DFT results

According to hybrid DFT (HSE06), Zr₄AsC₂S in P6̄m2, no. 187 has a density of electronic states g(E) within roughly 0.2 eV on either side of the Fermi level of 0.325 states/eV per atom. At the optB88-vdW level, MgHfAu₂ in Fm3̄m, no. 225 (on the lattice of MgHfPd2) shows a density of electronic states g(E) within roughly 0.2 eV on either side of the Fermi level of 0.457 states/eV per atom and a Fermi velocity averaged over the Fermi surface of 6.718 10⁵ m/s. At the AM05+SOC level, SrMgIn₃ in I4̄m2, no. 119 shows a density of electronic states g(E) within roughly 0.2 eV on either side of the Fermi level of 0.273 states/eV per atom. At the DFT (r2SCAN) level, MoRu in Pm3̄m, no. 221 shows a density of electronic states g(E) within roughly 0.2 eV on either side of the Fermi level of 1.174 states/eV per atom, a Fermi velocity averaged over the Fermi surface of 4.905 10⁵ m/s, a spin polarisation of the electronic states near the Fermi level of 28.64 % and a largest local spin magnetic moment μ_spin of 0.675 μB. According to DFT (PBEsol), VRuIrPt in Pmmm, no. 47 has a density of electronic states g(E) within roughly 0.2 eV on either side of the Fermi level of 0.545 states/eV per atom, a Fermi velocity averaged over the Fermi surface of 4.756 10⁵ m/s, a Voigt–Reuss–Hill shear modulus of 209.1 GPa, an isotropic Young's modulus in the Voigt–Reuss–Hill (VRH) scheme of 515.7 GPa, a Poisson's ratio (Hill) of 0.233 and a speed of sound (longitudinal, polycrystalline) of 6.060 km/s. According to HSE12s, Ti₆GaSn₂ in P6̄2m, no. 189 has a density of electronic states g(E) within roughly 0.2 eV on either side of the Fermi level of 0.626 states/eV per atom. At the DFT (r2SCAN) level, LaPdSi in I41md shows a density of electronic states g(E) within roughly 0.2 eV on either side of the Fermi level of 0.569 states/eV per atom. According to DFT (LDA), In₄HgSeTe₂ in P2/m, no. 10 (at 2 GPa) has a density of electronic states g(E) within roughly 0.2 eV on either side of the Fermi level of 0.397 states/eV per atom. According to DFT (PBEsol), Ag2In in Cmcm (+1.5% biaxial strain in the (001) plane, other dimensions held) has a density of electronic states g(E) within roughly 0.2 eV on either side of the Fermi level of 0.272 states/eV per atom, an E_strained − E_unstrained of 4.921 meV/atom and an average in-plane stress (tensile positive) of 2.713 GPa. At the r2SCAN+rVV10 level, TaIr₅ in C2/m, no. 12 shows a density of electronic states g(E) within roughly 0.2 eV on either side of the Fermi level of 0.802 states/eV per atom. At the DFT (r2SCAN) level, LaCoP in I4₁md, no. 109 (+1.6% biaxial strain in the (001) plane) shows a density of electronic states g(E) within roughly 0.2 eV on either side of the Fermi level of 1.052 states/eV per atom, an E_strained − E_unstrained of 5.361 meV/atom and an average in-plane stress (tensile positive) of 2.706 GPa. At the DFT (r2SCAN) level, Ti₂Pt in I4/mmm, no. 139 shows a density of electronic states g(E) within roughly 0.2 eV on either side of the Fermi level of 0.534 states/eV per atom, a Fermi velocity averaged over the Fermi surface of 5.229 10⁵ m/s, a direction-averaged Drude plasma frequency of 5.144 eV, a basal-plane Drude plasma energy ħω_p of 5.600 eV, a c-axis Drude plasma frequency of 4.083 eV and a ρ × λ (directional average) of 10.56 10⁻¹⁶ Ω m².